Calculated properties

formula	space group	system	method	remark	result
ordered Ga$_{0.75}$Al$_{0.25}$P	C222$_1$	Si substituting for Ga (site 1 of 2), 1 in 12	DFT (r2SCAN)	-	a 10.90 angstrom; b lattice parameter 10.89 angstrom; lattice constant c 5.435 angstrom; mean dopant–neighbour distance over the 4 closest atoms 2.285 angstrom; volumetric strain based on volume per atom -0.845 %
gallium aluminum antimonide Ga$_5$Al$_2$Sb$_7$	I-4m2	Te substituting for Sb (site 4 of 4), 1 in 14	PET-OMAD-S+D3(BJ) (machine-learned potential)	-	substitutional energy -0.09 eV
ZnIn2SnSb4	I-42m	-	DFT (PBEsol)	-	B$_0$ 45 GPa
ordered Sn$_{0.25}$Ge$_{0.75}$O$_2$	P2/m	-	r2SCAN+D3(BJ)	-	calculated largest gap near E$_F$ 2.178 eV; calculated HOMO-LUMO gap 2.178 eV
U2Ni2Sn	P4/mbm	(100) surface, 10.0 Å film	DFT (PBEsol)	-	mean NN distance 2.558 angstrom; vertical distance between the film's topmost and bottommost nuclei 8.038 angstrom; smallest interatomic separation 2.491 angstrom
NbAu$_2$Zn$_3$ intermetallic	P4/mmm	-	DFT (PBEsol)	-	elastic stiffness constant C$_{33}$ 166.5 GPa; elastic stiffness constant C$_{44}$ 64.32 GPa; VRH Poisson's ratio 0.379; speed of sound (longitudinal, polycrystalline) 4.060 km/s; speed of sound (shear waves, polycrystal) 1.791 km/s; θ$_D$ from elastic constants 241.9 K
vacancy-ordered double perovskite PtRb₂Cl₆	-	potassium on the rubidium site, 1 in 8	r2SCAN+D3(BJ)	doubtful: it includes the strain energy of another functional's geometry	substitutional energy 0.16 eV
Au$_3$Ag$_2$In intermetallic	P-6m2	(11-20) face, 5.9 Å film	DFT (PBEsol)	doubtful: the cells may differ in a second way, such as a distortion that only some of them made, so their differences needn't come from the stated change	work function Φ 4.64 eV